First-principles data

compound	case	functional	remark	electron energy at the peak of the ionization cross section [eV]
gaseous B(OMe)3	name: trimethoxyborane	binary-encounter-Bethe (BEB) theory on G0W0 levels//ωB97X-D3(BJ)	not checked against measurements	84
gaseous GeEtCl2	name: dichloro(ethyl)germanium	binary-encounter-Bethe (BEB) theory on G0W0 levels//ωB97X-D3(BJ)	not checked against measurements	67
gaseous BClI2	name: chlorodiiodoborane	binary-encounter-Bethe (BEB) theory on G0W0 levels//ωB97X-D3(BJ)	not checked against measurements	58
gaseous H2NO	name: aminoxyl radical	binary-encounter-Bethe (BEB) theory on G0W0 levels//ωB97X-D3(BJ)	not checked against measurements	90
gaseous Ge(SH)3	name: tris(sulfanyl)germanium	binary-encounter-Bethe (BEB) theory on G0W0 levels//ωB97X-D3(BJ)	not checked against measurements	58